Cu2NiF5 (Cmcm) / r2SCAN+U / N(E_F) 0.32 per eV per atom
IrAl6Si2 (P-62m) / r2SCAN / N(E_F) 0.17 per eV per atom
Zr4RhSi (I422) / r2SCAN / N(E_F) 0.74 per eV per atom
TaNbCrFe (F-43m) / r2SCAN / N(E_F) 0.39 per eV per atom
Cu2GaTe2S (Cc) / r2SCAN / N(E_F) 0.43 per eV per atom
Mn4CuZnN2 (Amm2) / r2SCAN / N(E_F) 0.27 per eV per atom
Mg6In5Sn (Cmmm) / r2SCAN / N(E_F) 0.33 per eV per atom
Tl3Sc2CrTe6 (C2/m) / r2SCAN+rVV10 / N(E_F) 0.11 per eV per atom
CaPu2I6 (C2/m) / r2SCAN+rVV10 / N(E_F) 0.21 per eV per atom
Ba3Ni4Ge4 (Immm) / r2SCAN / N(E_F) 0.65 per eV per atom
Sc2PdZn (Fm-3m) / r2SCAN / N(E_F) 0.56 per eV per atom
Y2Sc3 (I4/mmm) / r2SCAN / N(E_F) 0.89 per eV per atom
Ti4CrCo3 (P4/mmm) / r2SCAN / N(E_F) 0.55 per eV per atom
ScMgZn6 (Amm2) / r2SCAN / N(E_F) 0.38 per eV per atom
YAu6Ga (C2/m) / r2SCAN / N(E_F) 0.28 per eV per atom
IrPd3Ga4 (R3) / r2SCAN / N(E_F) 0.39 per eV per atom